Calculated properties

| compound | system | theory | remark | result |
|---|---|---|---|---|
| gaseous AsO2F | name: fluorodioxoarsenic | G0W0@ωB97X-D3(BJ)//ωB97X-D3(BJ) | - | binding energy of occupied level 1, counted from the highest, with levels of like energy grouped 12.9 eV; binding energy of occupied level 2, counted from the highest, with levels of like energy grouped 13.6 eV; binding energy of occupied level 3, counted from the highest, with levels of like energy grouped 14.6 eV; binding energy of occupied level 4, counted from the highest, with levels of like energy grouped 15.0 eV; binding energy of occupied level 5, counted from the highest, with levels of like energy grouped 17.2 eV; binding energy of occupied level 6, counted from the highest, with levels of like energy grouped 17.4 eV |
| gaseous Ir(NH2)3 | name: triamidoiridium | G0W0@ωB97X-D3(BJ)//ωB97X-D3(BJ) | not checked against measurements | binding energy of occupied level 1, counted from the highest, with levels of like energy grouped 7.4 eV; binding energy of occupied level 2, counted from the highest, with levels of like energy grouped 8.0 eV; binding energy of occupied level 3, counted from the highest, with levels of like energy grouped 9.1 eV; binding energy of occupied level 4, counted from the highest, with levels of like energy grouped 10.5 eV; binding energy of occupied level 5, counted from the highest, with levels of like energy grouped 14.4 eV; binding energy of occupied level 6, counted from the highest, with levels of like energy grouped 15.0 eV |
| gaseous Te(SiMe3)F | name: fluoro(trimethylsilyl)tellurium | G0W0@ωB97X-D3(BJ)//ωB97X-D3(BJ) | - | binding energy of occupied level 1, counted from the highest, with levels of like energy grouped 8.2 eV |
| gaseous MoH5 | name: molybdenum pentahydride | G0W0@ωB97X-D3(BJ)//ωB97X-D3(BJ) | not checked against measurements | binding energy of occupied level 1, counted from the highest, with levels of like energy grouped 9.0 eV; binding energy of occupied level 2, counted from the highest, with levels of like energy grouped 10.5 eV; binding energy of occupied level 3, counted from the highest, with levels of like energy grouped 10.8 eV; binding energy of occupied level 4, counted from the highest, with levels of like energy grouped 11.6 eV; binding energy of occupied level 5, counted from the highest, with levels of like energy grouped 11.8 eV; binding energy of occupied level 6, counted from the highest, with levels of like energy grouped 12.0 eV |
| gaseous PH2(iPr) | name: isopropylphosphine | G0W0@ωB97X-D3(BJ)//ωB97X-D3(BJ) | - | binding energy of occupied level 1, counted from the highest, with levels of like energy grouped 9.5 eV; binding energy of occupied level 2, counted from the highest, with levels of like energy grouped 11.5 eV; binding energy of occupied level 3, counted from the highest, with levels of like energy grouped 12.3 eV; binding energy of occupied level 4, counted from the highest, with levels of like energy grouped 12.6 eV; binding energy of occupied level 5, counted from the highest, with levels of like energy grouped 13.2 eV; binding energy of occupied level 6, counted from the highest, with levels of like energy grouped 13.9 eV |
| gaseous HfH3 | name: hafnium trihydride | G0W0@ωB97X-D3(BJ)//ωB97X-D3(BJ) | not checked against measurements | binding energy of occupied level 1, counted from the highest, with levels of like energy grouped 7.6 eV; binding energy of occupied level 2, counted from the highest, with levels of like energy grouped 10.6 eV; binding energy of occupied level 3, counted from the highest, with levels of like energy grouped 12.2 eV |
| gaseous P(SMe)3 | name: tris(methanethiolato)phosphine | G0W0@ωB97X-D3(BJ)//ωB97X-D3(BJ) | - | binding energy of occupied level 1, counted from the highest, with levels of like energy grouped 8.5 eV; binding energy of occupied level 2, counted from the highest, with levels of like energy grouped 8.8 eV; binding energy of occupied level 3, counted from the highest, with levels of like energy grouped 9.3 eV; binding energy of occupied level 4, counted from the highest, with levels of like energy grouped 10.0 eV; binding energy of occupied level 5, counted from the highest, with levels of like energy grouped 11.6 eV; binding energy of occupied level 6, counted from the highest, with levels of like energy grouped 12.3 eV |
| gaseous MoO2(OH)2 | name: dihydroxodioxomolybdenum | G0W0@ωB97X-D3(BJ)//ωB97X-D3(BJ) | not checked against measurements | binding energy of occupied level 1, counted from the highest, with levels of like energy grouped 11.6 eV; binding energy of occupied level 2, counted from the highest, with levels of like energy grouped 12.2 eV; binding energy of occupied level 3, counted from the highest, with levels of like energy grouped 12.7 eV; binding energy of occupied level 4, counted from the highest, with levels of like energy grouped 13.7 eV; binding energy of occupied level 5, counted from the highest, with levels of like energy grouped 14.2 eV; binding energy of occupied level 6, counted from the highest, with levels of like energy grouped 14.7 eV |
| gaseous SiF3(hfac) | name: trifluoro(hexafluoroacetylacetonato)silane | G0W0@ωB97X-D3(BJ)//ωB97X-D3(BJ) | - | binding energy of occupied level 1, counted from the highest, with levels of like energy grouped 11.3 eV; binding energy of occupied level 2, counted from the highest, with levels of like energy grouped 11.9 eV; binding energy of occupied level 3, counted from the highest, with levels of like energy grouped 14.1 eV; binding energy of occupied level 4, counted from the highest, with levels of like energy grouped 15.5 eV; binding energy of occupied level 5, counted from the highest, with levels of like energy grouped 15.6 eV; binding energy of occupied level 6, counted from the highest, with levels of like energy grouped 15.9 eV |
| gaseous CuF2 | name: copper difluoride | G0W0@ωB97X-D3(BJ)//ωB97X-D3(BJ) | not checked against measurements | binding energy of occupied level 1, counted from the highest, with levels of like energy grouped 13.4 eV; binding energy of occupied level 2, counted from the highest, with levels of like energy grouped 14.3 eV; binding energy of occupied level 3, counted from the highest, with levels of like energy grouped 14.5 eV; binding energy of occupied level 4, counted from the highest, with levels of like energy grouped 15.0 eV; binding energy of occupied level 5, counted from the highest, with levels of like energy grouped 15.5 eV; binding energy of occupied level 6, counted from the highest, with levels of like energy grouped 16.3 eV |
| gaseous WF3Cl2 | name: dichlorotrifluorotungsten | G0W0@ωB97X-D3(BJ)//ωB97X-D3(BJ) | not checked against measurements | binding energy of occupied level 1, counted from the highest, with levels of like energy grouped 9.2 eV; binding energy of occupied level 2, counted from the highest, with levels of like energy grouped 11.9 eV; binding energy of occupied level 3, counted from the highest, with levels of like energy grouped 12.3 eV; binding energy of occupied level 4, counted from the highest, with levels of like energy grouped 13.1 eV; binding energy of occupied level 5, counted from the highest, with levels of like energy grouped 13.4 eV; binding energy of occupied level 6, counted from the highest, with levels of like energy grouped 13.4 eV |
| gaseous Mo(NtBu)F2 | name: (tert-butylimido)difluoromolybdenum | G0W0@ωB97X-D3(BJ)//ωB97X-D3(BJ) | not checked against measurements | binding energy of occupied level 1, counted from the highest, with levels of like energy grouped 8.5 eV; binding energy of occupied level 2, counted from the highest, with levels of like energy grouped 9.0 eV; binding energy of occupied level 3, counted from the highest, with levels of like energy grouped 10.4 eV; binding energy of occupied level 4, counted from the highest, with levels of like energy grouped 11.0 eV; binding energy of occupied level 5, counted from the highest, with levels of like energy grouped 12.9 eV; binding energy of occupied level 6, counted from the highest, with levels of like energy grouped 13.1 eV |
| gaseous SnH2(SiH3) | name: dihydrido(silyl)tin | G0W0@ωB97X-D3(BJ)//ωB97X-D3(BJ) | not checked against measurements | binding energy of occupied level 1, counted from the highest, with levels of like energy grouped 8.1 eV; binding energy of occupied level 2, counted from the highest, with levels of like energy grouped 10.3 eV; binding energy of occupied level 3, counted from the highest, with levels of like energy grouped 10.6 eV; binding energy of occupied level 4, counted from the highest, with levels of like energy grouped 11.6 eV; binding energy of occupied level 5, counted from the highest, with levels of like energy grouped 12.8 eV; binding energy of occupied level 6, counted from the highest, with levels of like energy grouped 15.6 eV |
| gaseous Si(SiH3)3 | name: tris(silyl)silicon | G0W0@ωB97X-D3(BJ)//ωB97X-D3(BJ) | not checked against measurements | binding energy of occupied level 1, counted from the highest, with levels of like energy grouped 8.1 eV; binding energy of occupied level 2, counted from the highest, with levels of like energy grouped 10.1 eV; binding energy of occupied level 3, counted from the highest, with levels of like energy grouped 10.3 eV; binding energy of occupied level 4, counted from the highest, with levels of like energy grouped 12.6 eV; binding energy of occupied level 5, counted from the highest, with levels of like energy grouped 12.9 eV; binding energy of occupied level 6, counted from the highest, with levels of like energy grouped 14.6 eV |
| gaseous PCl3 | name: phosphorus trichloride | G0W0@ωB97X-D3(BJ)//ωB97X-D3(BJ) | - | binding energy of occupied level 1, counted from the highest, with levels of like energy grouped 10.5 eV; binding energy of occupied level 2, counted from the highest, with levels of like energy grouped 11.9 eV; binding energy of occupied level 3, counted from the highest, with levels of like energy grouped 12.1 eV; binding energy of occupied level 4, counted from the highest, with levels of like energy grouped 13.1 eV; binding energy of occupied level 5, counted from the highest, with levels of like energy grouped 14.5 eV; binding energy of occupied level 6, counted from the highest, with levels of like energy grouped 15.5 eV |
| gaseous Ge(CH2tBu)Cl3 | name: trichloro(neopentyl)germane | G0W0@ωB97X-D3(BJ)//ωB97X-D3(BJ) | - | binding energy of occupied level 1, counted from the highest, with levels of like energy grouped 11.0 eV; binding energy of occupied level 2, counted from the highest, with levels of like energy grouped 11.7 eV; binding energy of occupied level 3, counted from the highest, with levels of like energy grouped 12.1 eV; binding energy of occupied level 4, counted from the highest, with levels of like energy grouped 12.3 eV; binding energy of occupied level 5, counted from the highest, with levels of like energy grouped 12.4 eV; binding energy of occupied level 6, counted from the highest, with levels of like energy grouped 12.7 eV |
| gaseous SiHMeCl | name: chlorohydrido(methyl)silicon | G0W0@ωB97X-D3(BJ)//ωB97X-D3(BJ) | not checked against measurements | binding energy of occupied level 1, counted from the highest, with levels of like energy grouped 8.6 eV; binding energy of occupied level 2, counted from the highest, with levels of like energy grouped 11.5 eV; binding energy of occupied level 3, counted from the highest, with levels of like energy grouped 12.1 eV; binding energy of occupied level 4, counted from the highest, with levels of like energy grouped 12.4 eV; binding energy of occupied level 5, counted from the highest, with levels of like energy grouped 13.0 eV; binding energy of occupied level 6, counted from the highest, with levels of like energy grouped 13.3 eV |
| gaseous FeCp(CO) | name: carbonyl(cyclopentadienyl)iron | G0W0@ωB97X-D3(BJ)//ωB97X-D3(BJ) | not checked against measurements | binding energy of occupied level 1, counted from the highest, with levels of like energy grouped 7.3 eV; binding energy of occupied level 2, counted from the highest, with levels of like energy grouped 7.3 eV; binding energy of occupied level 3, counted from the highest, with levels of like energy grouped 7.7 eV; binding energy of occupied level 4, counted from the highest, with levels of like energy grouped 7.9 eV; binding energy of occupied level 5, counted from the highest, with levels of like energy grouped 8.9 eV; binding energy of occupied level 6, counted from the highest, with levels of like energy grouped 8.9 eV |
| gaseous Ni(CO)3 | name: tricarbonylnickel | G0W0@ωB97X-D3(BJ)//ωB97X-D3(BJ) | not checked against measurements | binding energy of occupied level 1, counted from the highest, with levels of like energy grouped 8.3 eV; binding energy of occupied level 2, counted from the highest, with levels of like energy grouped 8.5 eV; binding energy of occupied level 3, counted from the highest, with levels of like energy grouped 8.7 eV; binding energy of occupied level 4, counted from the highest, with levels of like energy grouped 15.0 eV; binding energy of occupied level 5, counted from the highest, with levels of like energy grouped 16.2 eV; binding energy of occupied level 6, counted from the highest, with levels of like energy grouped 16.4 eV |
| gaseous SiFI3 | name: fluorotriiodosilane | G0W0@ωB97X-D3(BJ)//ωB97X-D3(BJ) | - | binding energy of occupied level 1, counted from the highest, with levels of like energy grouped 9.8 eV; binding energy of occupied level 2, counted from the highest, with levels of like energy grouped 10.2 eV; binding energy of occupied level 3, counted from the highest, with levels of like energy grouped 10.7 eV; binding energy of occupied level 4, counted from the highest, with levels of like energy grouped 11.1 eV; binding energy of occupied level 5, counted from the highest, with levels of like energy grouped 12.4 eV; binding energy of occupied level 6, counted from the highest, with levels of like energy grouped 15.2 eV |
| gaseous PhCN | name: benzonitrile | G0W0@ωB97X-D3(BJ)//ωB97X-D3(BJ) | - | binding energy of occupied level 1, counted from the highest, with levels of like energy grouped 9.9 eV; binding energy of occupied level 2, counted from the highest, with levels of like energy grouped 10.0 eV; binding energy of occupied level 3, counted from the highest, with levels of like energy grouped 12.3 eV; binding energy of occupied level 4, counted from the highest, with levels of like energy grouped 12.6 eV; binding energy of occupied level 5, counted from the highest, with levels of like energy grouped 13.0 eV; binding energy of occupied level 6, counted from the highest, with levels of like energy grouped 13.3 eV |
| gaseous Ru(C4H6)(CO)3 | name: (butadiene)tricarbonylruthenium | G0W0@ωB97X-D3(BJ)//ωB97X-D3(BJ) | not checked against measurements | binding energy of occupied level 1, counted from the highest, with levels of like energy grouped 8.3 eV; binding energy of occupied level 2, counted from the highest, with levels of like energy grouped 9.2 eV; binding energy of occupied level 3, counted from the highest, with levels of like energy grouped 9.4 eV; binding energy of occupied level 4, counted from the highest, with levels of like energy grouped 10.1 eV; binding energy of occupied level 5, counted from the highest, with levels of like energy grouped 11.8 eV; binding energy of occupied level 6, counted from the highest, with levels of like energy grouped 13.3 eV |
| gaseous GaCl2(Me-amd) | name: dichloro(N,N'-dimethylacetamidinato)gallium | G0W0@ωB97X-D3(BJ)//ωB97X-D3(BJ) | - | binding energy of occupied level 1, counted from the highest, with levels of like energy grouped 8.9 eV |
| gaseous O2CH | name: the neutral radical of the formato ligand | G0W0@ωB97X-D3(BJ)//ωB97X-D3(BJ) | not checked against measurements | binding energy of occupied level 1, counted from the highest, with levels of like energy grouped 12.1 eV; binding energy of occupied level 2, counted from the highest, with levels of like energy grouped 13.0 eV; binding energy of occupied level 3, counted from the highest, with levels of like energy grouped 13.4 eV; binding energy of occupied level 4, counted from the highest, with levels of like energy grouped 14.5 eV; binding energy of occupied level 5, counted from the highest, with levels of like energy grouped 16.8 eV; binding energy of occupied level 6, counted from the highest, with levels of like energy grouped 16.8 eV |
| gaseous GeH3(SiH3) | name: (silyl)germane | G0W0@ωB97X-D3(BJ)//ωB97X-D3(BJ) | - | binding energy of occupied level 1, counted from the highest, with levels of like energy grouped 10.6 eV; binding energy of occupied level 2, counted from the highest, with levels of like energy grouped 12.2 eV; binding energy of occupied level 3, counted from the highest, with levels of like energy grouped 13.0 eV; binding energy of occupied level 4, counted from the highest, with levels of like energy grouped 17.4 eV; binding energy of occupied level 5, counted from the highest, with levels of like energy grouped 19.1 eV |
| gaseous VH(NHMe)3 | name: hydridotris(methylamido)vanadium | G0W0@ωB97X-D3(BJ)//ωB97X-D3(BJ) | not checked against measurements | binding energy of occupied level 1, counted from the highest, with levels of like energy grouped 7.7 eV; binding energy of occupied level 2, counted from the highest, with levels of like energy grouped 8.5 eV; binding energy of occupied level 3, counted from the highest, with levels of like energy grouped 8.9 eV; binding energy of occupied level 4, counted from the highest, with levels of like energy grouped 9.1 eV; binding energy of occupied level 5, counted from the highest, with levels of like energy grouped 9.5 eV; binding energy of occupied level 6, counted from the highest, with levels of like energy grouped 9.8 eV |
| gaseous WF2Cl | name: chlorodifluorotungsten | G0W0@ωB97X-D3(BJ)//ωB97X-D3(BJ) | not checked against measurements | binding energy of occupied level 1, counted from the highest, with levels of like energy grouped 8.9 eV; binding energy of occupied level 2, counted from the highest, with levels of like energy grouped 8.9 eV; binding energy of occupied level 3, counted from the highest, with levels of like energy grouped 9.9 eV; binding energy of occupied level 4, counted from the highest, with levels of like energy grouped 12.5 eV; binding energy of occupied level 5, counted from the highest, with levels of like energy grouped 12.7 eV; binding energy of occupied level 6, counted from the highest, with levels of like energy grouped 13.2 eV |
| gaseous Mg(NMe2) | name: (dimethylamido)magnesium | G0W0@ωB97X-D3(BJ)//ωB97X-D3(BJ) | not checked against measurements | binding energy of occupied level 1, counted from the highest, with levels of like energy grouped 7.3 eV; binding energy of occupied level 2, counted from the highest, with levels of like energy grouped 7.4 eV; binding energy of occupied level 3, counted from the highest, with levels of like energy grouped 10.6 eV; binding energy of occupied level 4, counted from the highest, with levels of like energy grouped 10.9 eV; binding energy of occupied level 5, counted from the highest, with levels of like energy grouped 12.4 eV; binding energy of occupied level 6, counted from the highest, with levels of like energy grouped 13.2 eV |
| gaseous ZnEt(SH) | name: ethyl(sulfanyl)zinc | G0W0@ωB97X-D3(BJ)//ωB97X-D3(BJ) | - | binding energy of occupied level 1, counted from the highest, with levels of like energy grouped 9.5 eV |
| gaseous ZnEt(NHMe) | name: ethyl(methylamido)zinc | G0W0@ωB97X-D3(BJ)//ωB97X-D3(BJ) | - | binding energy of occupied level 1, counted from the highest, with levels of like energy grouped 8.2 eV |
| gaseous SbO(OH) | name: hydroxooxoantimony | G0W0@ωB97X-D3(BJ)//ωB97X-D3(BJ) | - | binding energy of occupied level 1, counted from the highest, with levels of like energy grouped 10.3 eV |
| gaseous C2H3F | name: fluoroethylene | G0W0@ωB97X-D3(BJ)//ωB97X-D3(BJ) | - | binding energy of occupied level 1, counted from the highest, with levels of like energy grouped 10.6 eV; binding energy of occupied level 2, counted from the highest, with levels of like energy grouped 14.0 eV; binding energy of occupied level 3, counted from the highest, with levels of like energy grouped 14.9 eV; binding energy of occupied level 4, counted from the highest, with levels of like energy grouped 16.5 eV; binding energy of occupied level 5, counted from the highest, with levels of like energy grouped 17.0 eV; binding energy of occupied level 6, counted from the highest, with levels of like energy grouped 18.4 eV |